formula & symmetry & system & functional & remark & result \\
\hline
NiTeS & P3m1 & sheet, 4 layers & r²SCAN+D3(BJ) & doubtful & work function 4.50 eV \\
Hf$_{3}$AlCN & P-3m1 & substitutional B impurity at the C site, 1 in 8 & SG4 & doubtful: the average over energy may be far from the value at the Fermi level itself, and can even change the other way & density of states within about 0.4 eV of the Fermi level 0.358 states/eV per atom \\
CaNi$_{4}$O$_{8}$ & R-3m & substitutional Te impurity at the Ni site (site 1 of 2), 1 in 8 & HSE06 hybrid DFT & - & net spin moment of the cell 6 μB; largest spin moment on one atom 1.743 μB \\
Sr$_{2}$TiNbB$_{8}$ & Immm & - & PET-OMat-S (machine-learned potential) & - & shear modulus (Hill average) 172.3 GPa; Young's modulus (Hill average) 386.0 GPa; highest zone-centre vibration of the computed cell 779.6 cm⁻¹; energy of mixing from SrNbB4 and SrTiB4 in the P6/mmm structure -6.278 meV/atom; Poisson's ratio (Hill average) 0.120; longitudinal speed of sound in a polycrystal 8.912 km/s \\